Al$_{3}$As$_{3}$PSb (#6) by PBEsol -> formation energy -0.20 eV per atom